{"formula": "HfZrO4", "sg": "Pc", "case": "Si on Hf's site next to Ta on Hf's site, an ordered alloy, in its lowest form at each charge", "xc": "hybrid DFT (HSE06)", "remark": "its two charges lie on unlike sites or axes; it may have changed its form; not checked against measurements", "(+1/-1) charge transition level above the VBM at -2% biaxial strain in the (001) plane [eV]": 5.020}
{"formula": "monoclinic ZrO2", "sg": "P21/c", "case": "C on O's site next to La on Zr's site, in its lowest form at each charge", "xc": "hybrid DFT (HSE06)", "remark": "the supercell may bias an open shell's anisotropy; its two charges lie on unlike sites or axes; it may have changed its form; not checked against measurements", "(+3/0) charge transition level above the VBM at -2% biaxial strain in the (001) plane [eV]": 2.993}